First-principles data

HSE06 run on wurtzite aluminium nitride [P63mc, No. 186], Li–Hf complex (Li(Al)–Hf(Al)) (remark: at or just beyond a band edge in HSE06) finished: charge-state transition level (-1/-2) referenced to the VBM = 5.85 eV, charge-state transition level (-1/-2) under the CBM = -0.26 eV
r2SCAN+rVV10 run on C16H34Cu2N8O2PtS4 [P-1] finished: magnetic moment per atom = 0.03 μB per atom
r2SCAN+rVV10 run on cadmium(II) sulfide (CdS) [P63mc, No. 186], (10-10)-oriented surface, top layer CdS, then Cd2S2, from the bulk band edges finished: electron affinity χ = 4.83 eV [experiment: CdS (wurtzite, P63mc): electron affinity = 4.73 eV]
r2SCAN run on Y2ScN3 [Immm, No. 71], (010)-oriented surface, top layer Y2ScN3, then Y2ScN3, from the bulk band edges finished: IP = 3.42 eV
r2SCAN with HSE06 band edges run on SrCuSF [P4/nmm, No. 129], Sr antisite on the Cu site, Δμ at the growth limit of lowest defect ΔHf finished: defect formation energy at mid-gap = 4.31 eV
HSE06 run on Cs3SbO3 [P213, No. 198], (100)-oriented surface, top layer O, then Cs, SbO and O, from the bulk band edges finished: electron affinity χ = 0.63 eV
r2SCAN with HSE06 band edges run on Au3SbS3 [R3c, No. 161], Au vacancy finished: unpaired electron count at charge 0 = 1, unpaired electron count at charge -1 = 0.00
r2SCAN run on Ba2CuTeO6 [P-1, No. 2], (111)-oriented surface, top layer Ba, then O finished: surface energy per unit area = 0.78 J/m2
r2SCAN run on LaY2Ni9 [R-3m, No. 166], (10-11)-oriented surface, top layer La, then Ni finished: electron work function = 2.79 eV
r2SCAN+rVV10 with HSE06 band edges run on vanadyl trifluoride (VOF3) [P21/c, No. 14], O vacancy, reservoirs: phases into which the host would decompose (remark: further charges may be stable) finished: defect formation energy at mid-gap = 0.60 eV
r2SCAN+rVV10 with HSE06 band edges run on Sr3AlAs3 [Cmce], Sr vacancy, site 8f at 0 0.17 0.15 (remark: further charges may be stable) finished: emission FWHM at 300 K for electron capture in charge state -1 = 0.30 eV
r2SCAN with HSE06 band edges run on BeCdSi2P4 [I-4, No. 82], As-on-Si substitution, 2d site at (0, 0.5, 0.75) finished: zero-phonon line (ZPL) for hole capture at q = 0 = 1.56 eV, lattice reorganization energy λ (h⁺ capture, initial q = 0) = 0.22 eV, average phonon energy ⟨ħω⟩ for hole trapping at a defect of charge 0 = 38 meV, lower bound on the HR factor for hole capture at charge 0 = 5.8, classical hole capture barrier (q = 0) = 2.04 eV, vertical emission energy for radiative hole capture by the 0 state = 1.34 eV